| crystal | space group | system | functional | max. displacement of host atoms [Å] |
|---|---|---|---|---|
| CaYSc2Se4 | P2/m | neutral Y interstitial, 32-atom cell | r2SCAN | 2.304 |
| In3AlP2As2 | C2 | neutral In interstitial, 32-atom cell | r2SCAN | 0.306 |
| TaWCr₂ | P4/mmm | neutral Nᵢ, supercell size: 32 atoms | r2SCAN | 0.272 |
| CaLaGaSi | Amm2 | neutral Si interstitial, 28-atom cell | r2SCAN | 0.590 |
| K₂AcBiSe₄ | P2/m | neutral Cuᵢ, supercell size: 32 atoms | r2SCAN | 0.257 |
| ordered Ga₀.₇Al₀.₃ | P1̄ | neutral Oᵢ, supercell size: 30 atoms | r2SCAN | 0.261 |
| HfIrGe | Pnma | neutral Irᵢ, supercell size: 24 atoms | r2SCAN | 0.842 |
| shandite-type Co₃Sn₂Se₂ | - | neutral V_Co, supercell size: 28 atoms | r2SCAN | 0.235 |
| NaSrCuF6 | P312 | neutral Sr interstitial, 27-atom cell | r2SCAN | 1.929 |
| Ga₂NAs | Pmc2₁ | neutral As_Ga (site 2 of 2), supercell size: 32 atoms | r2SCAN | 0.321 |
| HgNO₃I | Pnma | neutral Liᵢ, supercell size: 48 atoms | r2SCAN+D3(BJ) | 1.167 |
| Sc10Ga3Bi3 | P-62m | neutral O interstitial, 32-atom cell | r2SCAN | 0.184 |
| Sr₂AgGa₃Ge₄ | P4̄m2 | neutral Gaᵢ, supercell size: 30 atoms | r2SCAN | 2.426 |
| ordered CuIn₀.₅Al₀.₅S₀.₅Se₁.₅ | P1 | neutral Xeᵢ, supercell size: 40 atoms | r2SCAN | 1.804 |
| KTlCl₂ | R3̄m | neutral Clᵢ, supercell size: 28 atoms | r2SCAN | 0.775 |
| Ba₂ZnNAs | P2₁/m | neutral Nᵢ, supercell size: 30 atoms | r2SCAN | 0.595 |
| Sn2Si5C4Ge3 | P1 | neutral C vacancy (site 4 of 4), 28-atom cell | r2SCAN | 0.657 |
| Y₂IrGa | P4/mmm | neutral Nᵢ, supercell size: 32 atoms | PBEsol | 0.470 |
| KNaTiF6 | P312 | neutral Cu interstitial, 27-atom cell | r2SCAN | 0.262 |
| RbMnO6I | P312 | neutral Mn interstitial, 27-atom cell | r2SCAN | 0.540 |
| Ba2Bi2S5 | C2/m | neutral S vacancy (site 2 of 3), 36-atom cell | r2SCAN | 0.631 |
| Pd₄Ga₃Ge | R3 | neutral Bᵢ, supercell size: 32 atoms | r2SCAN | 0.301 |
| MgScZn₃ | P2₁/m | neutral Scᵢ, supercell size: 40 atoms | r2SCAN | 1.289 |
| ScPd₅Si | P4/mmm | neutral Scᵢ, supercell size: 28 atoms | r2SCAN | 0.110 |